Calculated properties

Calculations on Hf3Ru3Ge2Si in P-62m with r2SCAN yield a plasma energy ħω_p of 4.02 eV, a root-mean-square Fermi velocity of 5.09 ×10⁵ m/s, a resistivity–mean free path product (ρλ) of 16.4 ×10⁻¹⁶ Ω m², a lowest plasma frequency ωp of 1.84 eV, a ħω_p (max) of 6.45 eV and a product of bulk resistivity and mean free path (ρ0λ) along the optimal axis of 6.83 ×10⁻¹⁶ Ω m².
Calculations on cubic La₁₂Rh₆In in Im3̄ with r2SCAN yield a plasma energy ħω_p of 2.26 eV, a root-mean-square Fermi velocity of 2.50 ×10⁵ m/s and a resistivity–mean free path product (ρλ) of 25.7 ×10⁻¹⁶ Ω m².
With r2SCAN, we obtain for monoclinic Cu₃Ag in P2₁/m a plasma energy ħω_p of 7.96 eV, a root-mean-square Fermi velocity of 10.3 ×10⁵ m/s, a resistivity–mean free path product (ρλ) of 8.33 ×10⁻¹⁶ Ω m², a lowest plasma frequency ωp of 7.89 eV, a ħω_p (max) of 8.00 eV and a product of bulk resistivity and mean free path (ρ0λ) along the optimal axis of 7.87 ×10⁻¹⁶ Ω m².
Calculations on Ti3Cu4Ga2 in C2/m with r2SCAN yield a plasma energy ħω_p of 3.91 eV, a root-mean-square Fermi velocity of 4.12 ×10⁵ m/s, a resistivity–mean free path product (ρλ) of 13.9 ×10⁻¹⁶ Ω m², a lowest plasma frequency ωp of 2.49 eV, a ħω_p (max) of 5.78 eV and a product of bulk resistivity and mean free path (ρ0λ) along the optimal axis of 6.87 ×10⁻¹⁶ Ω m².
Calculations on monoclinic La₈C₈Cl₅ in P2₁/c with r2SCAN yield a plasma energy ħω_p of 2.48 eV, a root-mean-square Fermi velocity of 4.28 ×10⁵ m/s, a resistivity–mean free path product (ρλ) of 38.4 ×10⁻¹⁶ Ω m², a ħω_p (max) of 3.87 eV and a product of bulk resistivity and mean free path (ρ0λ) along the optimal axis of 17.4 ×10⁻¹⁶ Ω m².
Calculations on monoclinic CoNi₂Pt₈ in C2/m with r2SCAN yield a plasma energy ħω_p of 3.93 eV, a root-mean-square Fermi velocity of 2.98 ×10⁵ m/s, a resistivity–mean free path product (ρλ) of 11.4 ×10⁻¹⁶ Ω m², a lowest plasma frequency ωp of 3.51 eV, a ħω_p (max) of 4.19 eV and a product of bulk resistivity and mean free path (ρ0λ) along the optimal axis of 9.05 ×10⁻¹⁶ Ω m².
Calculations on monoclinic TaWSi₄ in C2/m with r2SCAN yield a plasma energy ħω_p of 4.36 eV, a root-mean-square Fermi velocity of 6.68 ×10⁵ m/s, a resistivity–mean free path product (ρλ) of 18.0 ×10⁻¹⁶ Ω m², a lowest plasma frequency ωp of 3.24 eV, a ħω_p (max) of 4.93 eV and a product of bulk resistivity and mean free path (ρ0λ) along the optimal axis of 14.7 ×10⁻¹⁶ Ω m².
Calculations on orthorhombic LaNiIn₄ in Cmcm with r2SCAN yield a plasma energy ħω_p of 4.14 eV, a root-mean-square Fermi velocity of 6.34 ×10⁵ m/s, a resistivity–mean free path product (ρλ) of 19.7 ×10⁻¹⁶ Ω m², a lowest plasma frequency ωp of 3.22 eV, a ħω_p (max) of 4.72 eV and a product of bulk resistivity and mean free path (ρ0λ) along the optimal axis of 15.9 ×10⁻¹⁶ Ω m².
Calculations on BaRh2In5 in Immm with r2SCAN yield a plasma energy ħω_p of 4.26 eV, a root-mean-square Fermi velocity of 5.83 ×10⁵ m/s, a resistivity–mean free path product (ρλ) of 16.3 ×10⁻¹⁶ Ω m², a lowest plasma frequency ωp of 3.60 eV, a ħω_p (max) of 5.00 eV and a product of bulk resistivity and mean free path (ρ0λ) along the optimal axis of 12.3 ×10⁻¹⁶ Ω m².
With r2SCAN, we obtain for Ca5Ga2Sb in I4/mcm a plasma energy ħω_p of 1.63 eV, a root-mean-square Fermi velocity of 2.81 ×10⁵ m/s, a resistivity–mean free path product (ρλ) of 56.7 ×10⁻¹⁶ Ω m², a lowest plasma frequency ωp of 1.58 eV, a ħω_p (max) of 1.66 eV and a product of bulk resistivity and mean free path (ρ0λ) along the optimal axis of 55.6 ×10⁻¹⁶ Ω m².
Calculations on hexagonal LaCo₆Si₄ in P6̄m2 with r2SCAN yield a plasma energy ħω_p of 2.26 eV, a root-mean-square Fermi velocity of 2.52 ×10⁵ m/s, a resistivity–mean free path product (ρλ) of 26.5 ×10⁻¹⁶ Ω m², a lowest plasma frequency ωp of 1.86 eV, a ħω_p (max) of 2.89 eV and a product of bulk resistivity and mean free path (ρ0λ) along the optimal axis of 19.5 ×10⁻¹⁶ Ω m².
With r2SCAN, we obtain for tetragonal BaRhAl₆ in P4/mmm a plasma energy ħω_p of 4.73 eV, a root-mean-square Fermi velocity of 6.95 ×10⁵ m/s, a resistivity–mean free path product (ρλ) of 16.0 ×10⁻¹⁶ Ω m², a lowest plasma frequency ωp of 3.30 eV, a ħω_p (max) of 5.30 eV and a product of bulk resistivity and mean free path (ρ0λ) along the optimal axis of 12.9 ×10⁻¹⁶ Ω m².
Calculations on trigonal Ba₃InTi₂O₉ in P3̄m1 with r2SCAN yield a plasma energy ħω_p of 1.32 eV, a root-mean-square Fermi velocity of 1.59 ×10⁵ m/s, a resistivity–mean free path product (ρλ) of 48.2 ×10⁻¹⁶ Ω m², a lowest plasma frequency ωp of 0.95 eV, a ħω_p (max) of 1.48 eV and a product of bulk resistivity and mean free path (ρ0λ) along the optimal axis of 39.4 ×10⁻¹⁶ Ω m².
Calculations on La3TiP5 in P63/mcm with r2SCAN yield a plasma energy ħω_p of 3.31 eV, a root-mean-square Fermi velocity of 6.13 ×10⁵ m/s, a resistivity–mean free path product (ρλ) of 32.2 ×10⁻¹⁶ Ω m², a lowest plasma frequency ωp of 1.79 eV, a ħω_p (max) of 5.15 eV and a product of bulk resistivity and mean free path (ρ0λ) along the optimal axis of 16.1 ×10⁻¹⁶ Ω m².
With r2SCAN+rVV10, we obtain for monoclinic Sn₅Se₆ in C2/m a plasma energy ħω_p of 2.75 eV, a root-mean-square Fermi velocity of 4.88 ×10⁵ m/s, a resistivity–mean free path product (ρλ) of 33.8 ×10⁻¹⁶ Ω m², a lowest plasma frequency ωp of 2.53 eV, a ħω_p (max) of 2.92 eV and a product of bulk resistivity and mean free path (ρ0λ) along the optimal axis of 29.9 ×10⁻¹⁶ Ω m².
With r2SCAN, we obtain for orthorhombic Sr₂Al₃Ge in Pmm2 a plasma energy ħω_p of 2.99 eV, a root-mean-square Fermi velocity of 5.45 ×10⁵ m/s, a resistivity–mean free path product (ρλ) of 31.0 ×10⁻¹⁶ Ω m², a lowest plasma frequency ωp of 2.83 eV, a ħω_p (max) of 3.12 eV and a product of bulk resistivity and mean free path (ρ0λ) along the optimal axis of 28.0 ×10⁻¹⁶ Ω m².
Calculations on orthorhombic Zr₅Ge₂Bi₂ in Cmce with r2SCAN yield a plasma energy ħω_p of 1.91 eV, a root-mean-square Fermi velocity of 2.19 ×10⁵ m/s, a resistivity–mean free path product (ρλ) of 33.4 ×10⁻¹⁶ Ω m², a lowest plasma frequency ωp of 1.83 eV, a ħω_p (max) of 1.99 eV and a product of bulk resistivity and mean free path (ρ0λ) along the optimal axis of 29.6 ×10⁻¹⁶ Ω m².
Calculations on La11Pd4Ag9 in Cmmm with r2SCAN yield a plasma energy ħω_p of 2.58 eV, a root-mean-square Fermi velocity of 2.96 ×10⁵ m/s, a resistivity–mean free path product (ρλ) of 23.5 ×10⁻¹⁶ Ω m², a lowest plasma frequency ωp of 2.05 eV, a ħω_p (max) of 3.35 eV and a product of bulk resistivity and mean free path (ρ0λ) along the optimal axis of 15.0 ×10⁻¹⁶ Ω m².
Calculations on HfFeRuAl in F-43m with r2SCAN yield a plasma energy ħω_p of 1.45 eV, a root-mean-square Fermi velocity of 2.53 ×10⁵ m/s and a resistivity–mean free path product (ρλ) of 76.4 ×10⁻¹⁶ Ω m².
With r2SCAN, we obtain for Sc6Ge2P3Se in C2/m a plasma energy ħω_p of 2.84 eV, a root-mean-square Fermi velocity of 4.94 ×10⁵ m/s, a resistivity–mean free path product (ρλ) of 31.5 ×10⁻¹⁶ Ω m², a lowest plasma frequency ωp of 2.12 eV, a ħω_p (max) of 3.61 eV and a product of bulk resistivity and mean free path (ρ0λ) along the optimal axis of 18.7 ×10⁻¹⁶ Ω m².
Calculations on monoclinic Ta₂NiSe₄S₂ in C2/m with r2SCAN+rVV10 yield a plasma energy ħω_p of 2.18 eV, a root-mean-square Fermi velocity of 4.79 ×10⁵ m/s, a resistivity–mean free path product (ρλ) of 52.9 ×10⁻¹⁶ Ω m², a lowest plasma frequency ωp of 0.31 eV, a ħω_p (max) of 3.63 eV and a product of bulk resistivity and mean free path (ρ0λ) along the optimal axis of 19.6 ×10⁻¹⁶ Ω m².
With r2SCAN+rVV10, we obtain for tetragonal InGa₂Bi₂ in P4/mbm a plasma energy ħω_p of 6.05 eV, a root-mean-square Fermi velocity of 9.85 ×10⁵ m/s, a resistivity–mean free path product (ρλ) of 14.2 ×10⁻¹⁶ Ω m², a lowest plasma frequency ωp of 5.03 eV, a ħω_p (max) of 7.70 eV and a product of bulk resistivity and mean free path (ρ0λ) along the optimal axis of 9.57 ×10⁻¹⁶ Ω m².
With r2SCAN, we obtain for LaYS2 in R3m a plasma energy ħω_p of 2.23 eV, a root-mean-square Fermi velocity of 4.47 ×10⁵ m/s, a resistivity–mean free path product (ρλ) of 45.5 ×10⁻¹⁶ Ω m², a lowest plasma frequency ωp of 1.71 eV, a ħω_p (max) of 2.45 eV and a product of bulk resistivity and mean free path (ρ0λ) along the optimal axis of 38.9 ×10⁻¹⁶ Ω m².
With r2SCAN, we obtain for orthorhombic YSc₂Ag₄Si₄ in Immm a plasma energy ħω_p of 2.87 eV, a root-mean-square Fermi velocity of 4.90 ×10⁵ m/s, a resistivity–mean free path product (ρλ) of 32.2 ×10⁻¹⁶ Ω m², a lowest plasma frequency ωp of 1.99 eV, a ħω_p (max) of 3.53 eV and a product of bulk resistivity and mean free path (ρ0λ) along the optimal axis of 24.2 ×10⁻¹⁶ Ω m².
Calculations on La6SnSe5 in C2/m with r2SCAN+rVV10 yield a plasma energy ħω_p of 3.61 eV, a root-mean-square Fermi velocity of 5.58 ×10⁵ m/s, a resistivity–mean free path product (ρλ) of 21.8 ×10⁻¹⁶ Ω m², a lowest plasma frequency ωp of 3.49 eV, a ħω_p (max) of 3.79 eV and a product of bulk resistivity and mean free path (ρ0λ) along the optimal axis of 20.1 ×10⁻¹⁶ Ω m².
With r2SCAN, we obtain for orthorhombic Ti₃NiIr₂In₂Ga in Amm2 a plasma energy ħω_p of 1.49 eV, a root-mean-square Fermi velocity of 2.61 ×10⁵ m/s, a resistivity–mean free path product (ρλ) of 59.3 ×10⁻¹⁶ Ω m², a lowest plasma frequency ωp of 1.00 eV, a ħω_p (max) of 2.08 eV and a product of bulk resistivity and mean free path (ρ0λ) along the optimal axis of 32.1 ×10⁻¹⁶ Ω m².
Calculations on orthorhombic CuAu₈Si₂ in Immm with r2SCAN yield a plasma energy ħω_p of 5.71 eV, a root-mean-square Fermi velocity of 8.59 ×10⁵ m/s, a resistivity–mean free path product (ρλ) of 13.5 ×10⁻¹⁶ Ω m², a lowest plasma frequency ωp of 5.01 eV, a ħω_p (max) of 6.16 eV and a product of bulk resistivity and mean free path (ρ0λ) along the optimal axis of 11.9 ×10⁻¹⁶ Ω m².
Calculations on SrIr2Al3 in Cmcm with r2SCAN yield a plasma energy ħω_p of 3.39 eV, a root-mean-square Fermi velocity of 4.67 ×10⁵ m/s, a resistivity–mean free path product (ρλ) of 21.9 ×10⁻¹⁶ Ω m², a lowest plasma frequency ωp of 3.33 eV, a ħω_p (max) of 3.43 eV and a product of bulk resistivity and mean free path (ρ0λ) along the optimal axis of 20.2 ×10⁻¹⁶ Ω m².
With r2SCAN, we obtain for ZrNi2Pt in P4/mmm a plasma energy ħω_p of 2.44 eV, a root-mean-square Fermi velocity of 2.88 ×10⁵ m/s, a resistivity–mean free path product (ρλ) of 42.6 ×10⁻¹⁶ Ω m², a lowest plasma frequency ωp of 2.16 eV, a ħω_p (max) of 2.57 eV and a product of bulk resistivity and mean free path (ρ0λ) along the optimal axis of 35.1 ×10⁻¹⁶ Ω m².
With r2SCAN, we obtain for BaIn4Ga2 in Cmmm a plasma energy ħω_p of 5.32 eV, a root-mean-square Fermi velocity of 8.42 ×10⁵ m/s, a resistivity–mean free path product (ρλ) of 15.9 ×10⁻¹⁶ Ω m², a lowest plasma frequency ωp of 4.91 eV, a ħω_p (max) of 5.74 eV and a product of bulk resistivity and mean free path (ρ0λ) along the optimal axis of 14.4 ×10⁻¹⁶ Ω m².
Calculations on 1T-vanadium disulfide with r2SCAN+rVV10 yield a plasma energy ħω_p of 0.60 eV, a root-mean-square Fermi velocity of 1.78 ×10⁵ m/s, a resistivity–mean free path product (ρλ) of 335 ×10⁻¹⁶ Ω m², a lowest plasma frequency ωp of 0.30 eV, a ħω_p (max) of 0.70 eV and a product of bulk resistivity and mean free path (ρ0λ) along the optimal axis of 253 ×10⁻¹⁶ Ω m².
With r2SCAN, we obtain for monoclinic Ca₄In₅Ga₂ in P2/m a plasma energy ħω_p of 4.85 eV, a root-mean-square Fermi velocity of 6.85 ×10⁵ m/s, a resistivity–mean free path product (ρλ) of 15.7 ×10⁻¹⁶ Ω m², a lowest plasma frequency ωp of 3.47 eV, a ħω_p (max) of 6.48 eV and a product of bulk resistivity and mean free path (ρ0λ) along the optimal axis of 9.76 ×10⁻¹⁶ Ω m².